compound; case; functional; remark; result
gas-phase reaction Zr(iPr)(OMe)3 → Zr(OMe)3 + iPr; -; a collision-limit estimate on CCSD(T)//PBE0-D3(BJ); not checked against measurements; log10(k∞,max/s⁻¹) at 400 °C -0.5
gas-phase reaction HfI(OMe)3 → Hf(OMe)3 + I; -; a collision-limit estimate on CCSD(T)//PBE0-D3(BJ); not checked against measurements; "log10(k∞,max/s⁻¹) at 200 °C -24.1; log10(k∞,max/s⁻¹) at 300 °C -16.8; log10(k∞,max/s⁻¹) at 400 °C -11.6"
gas-phase reaction TiCp(OMe)3 → Ti(OMe)3 + Cp; -; a collision-limit estimate on CCSD(T)//PBE0-D3(BJ); not checked against measurements; "log10(k∞,max/s⁻¹) at 200 °C -12.7; log10(k∞,max/s⁻¹) at 300 °C -6.8; log10(k∞,max/s⁻¹) at 400 °C -2.7"
gas-phase reaction Ge(Me-amd)2 → Ge(Me-amd) + Me-amd; Me-amd: N,N'-dimethylacetamidinato; a collision-limit estimate on PBE0-D3(BJ); not checked against measurements; log10(k∞,max/s⁻¹) at 400 °C -1.6
gas-phase reaction Mo(PF3)3 → Mo(PF3)2 + PF3; -; a collision-limit estimate on ωB97M(2)//PBE0-D3(BJ); "not checked against measurements; a ground state's spin is unsure"; log10(k∞,max/s⁻¹) at 400 °C -0.4
gas-phase reaction La(OMe)3 → La(OMe)2 + OMe; -; a collision-limit estimate on ωB97M-V//PBE0-D3(BJ); not checked against measurements; "log10(k∞,max/s⁻¹) at 200 °C -31.5; log10(k∞,max/s⁻¹) at 300 °C -22.8; log10(k∞,max/s⁻¹) at 400 °C -16.6"
gas-phase reaction Sc(OMe)3 → Sc(OMe)2 + OMe; -; a collision-limit estimate on ωB97M-V//PBE0-D3(BJ); not checked against measurements; "log10(k∞,max/s⁻¹) at 200 °C -33.1; log10(k∞,max/s⁻¹) at 300 °C -24.0; log10(k∞,max/s⁻¹) at 400 °C -17.7"
gas-phase reaction V(tBu)Cl3 → VCl3 + tBu; -; a collision-limit estimate on CCSD(T)//PBE0-D3(BJ); "not checked against measurements; the program warned about an electronic state"; "log10(k∞,max/s⁻¹) at 200 °C -0.6; log10(k∞,max/s⁻¹) at 300 °C 2.9; log10(k∞,max/s⁻¹) at 400 °C 5.4"